Q: What does DD-PBE0 on HSE06 geometries give for C_Al–V_Al in corundum (Al2O3) (charge +3, spin 5/2, about C1 symmetry, nucleus: O with 4 Al at 1.86 to 2.07 Å, 2.46 Å from the atom with the most spin)?
A: The ¹⁷O hyperfine coupling (Axx + Ayy + Azz)/3 is -4.42 MHz, the anisotropic ¹⁷O hyperfine coupling constant b (A∥ = a + 2b) is -4.42 MHz, the nuclear quadrupole coupling constant of ¹⁷O is -0.71 MHz and the site spin magnetisation (Voronoi-cell integration) is 0.132 electrons.

Task: estimate the DD-PBE0 on HSE06 geometries result for W on Hf's site in monoclinic HfO2 [P21/c] (charge -1, spin 3/2, about C1 symmetry, nucleus: O with 2 Hf at 2.03 to 2.11 Å and 1 W at 2.11 Å, 2.11 Å from the atom with the most spin).
Answer: ¹⁷O hyperfine coupling (Axx + Ayy + Azz)/3 2.27 MHz, anisotropic ¹⁷O hyperfine coupling constant b (A∥ = a + 2b) 1.32 MHz, nuclear quadrupole coupling constant of ¹⁷O -2.18 MHz and site spin magnetisation (Voronoi-cell integration) 0.087 electrons

Task: estimate the HSE06 result for C on Si's site in α-quartz SiO2 [P3221] (charge +1, spin 1/2, about C1 symmetry, nucleus: O with 1 Si at 1.66 Å, with the most spin).
Answer: ¹⁷O hyperfine coupling (Axx + Ayy + Azz)/3 -39.0 MHz, anisotropic ¹⁷O hyperfine coupling constant b (A∥ = a + 2b) -135 MHz, nuclear quadrupole coupling constant of ¹⁷O -15.9 MHz, ηQ 0.47, site spin magnetisation (Voronoi-cell integration) 0.931 electrons and PAW-sphere s spin population of the atom 0.012 electrons